PBEsol+SOC run on CoSi2N2S2 in C2/m, monoclinic, at 2 GPa finished: maximum site-projected spin moment = 0.955 Bohr magnetons, maximum absolute site-resolved orbital moment m_orb = 0.146 Bohr magnetons
DFT-HSE06 run on VSe (vanadium selenide) in P63/mmc, hexagonal, +2% uniaxial strain along [0001], other dimensions held (remark: not the ground state) finished: maximum site-projected spin moment = 2.749 Bohr magnetons, strain energy E_s = 3.583 meV atom⁻¹, stress along the uniaxial loading direction (positive for tension) = 2.911 GPa
sX-LDA run on NiRhF6 (nickel rhodium fluoride) in R-3, rhombohedral, -1.2% biaxial strain in the (0001) plane finished: maximum site-projected spin moment = 1.846 Bohr magnetons
DFT-HSE06 run on Li2TiCrS4 (lithium titanium chromium sulfide) in P2/m, monoclinic finished: maximum site-projected spin moment = 3.003 Bohr magnetons
DFT-HSE06 run on Cr3Al in Fm-3m, on the lattice of Co3Al (remark: doubtful) finished: maximum site-projected spin moment = 2.791 Bohr magnetons
optB86b-vdW run on Ni2GeO4 in Fd-3m, -2% biaxial strain in the (001) plane finished: maximum site-projected spin moment = 1.547 Bohr magnetons [experimental value: unstrained Ni2GeO4 (spinel, Fd-3m): ordered moment = 2.2 μB (for Ni, neutron diffraction)]
DFT-PBEsol run on CrF3 (chromium fluoride) in R-3c, rhombohedral finished: maximum site-projected spin moment = 2.521 Bohr magnetons [experimental value: ordered moment = 3 μB (for Cr, 4.2 K)]
PBEsol+U+SOC run on Li2MnSnSe4 (lithium manganese tin selenide) in I-4, tetragonal, -1.5% biaxial strain in the (001) plane finished: maximum site-projected spin moment = 4.564 Bohr magnetons, maximum absolute site-resolved orbital moment m_orb = 0.006 Bohr magnetons
PBEsol+SOC run on orthorhombic CuGeO3 in Pmma, orthorhombic, -1% biaxial strain in the (001) plane (remark: not the ground state) finished: maximum site-projected spin moment = 0.610 Bohr magnetons, maximum absolute site-resolved orbital moment m_orb = 0.055 Bohr magnetons
TASK run on V3S3SeTe2 in Cm, monoclinic, on the lattice of Mo3S3SeTe2 finished: maximum site-projected spin moment = 1.319 Bohr magnetons
DFT-PBEsol run on MnBeZn2O4 in I-42m, -1.6% uniaxial strain along [110] finished: maximum site-projected spin moment = 4.009 Bohr magnetons, strain energy E_s = 1.174 meV atom⁻¹, stress along the uniaxial loading direction (positive for tension) = -2.213 GPa
WC run on V2Rb2Br5Cl in Amm2, orthorhombic (remark: not the ground state) finished: maximum site-projected spin moment = 2.499 Bohr magnetons